Simulation summary

r²SCAN on HSE06 geometries predicts that Co_Si in 3C-carborundum (3C polytype, charge -2, spin 3/2, about Td symmetry, nucleus: C with 4 Si at 1.88 to 1.89 Å, 5.66 Å from the atom with the most spin, mean of 4 alike) (remark: in a test radical the isotropic part was over 25% off the all-electron value) has an isotropic HFCC for ¹³C of 0.97 MHz and a b(¹³C) (where A∥ = a + 2b) of 0.08 MHz.
r²SCAN on HSE06 geometries gives Zn on C's site in C (space group Fd-3m) (charge +1, spin 3/2, about Td symmetry, nucleus: C with 4 C at 1.53 to 1.54 Å, 2.33 Å from the atom with the most spin, mean of 12 alike) (remark: in a test radical the isotropic part was over 25% off the all-electron value) an isotropic HFCC for ¹³C of 8.75 MHz and a b(¹³C) (where A∥ = a + 2b) of 1.95 MHz.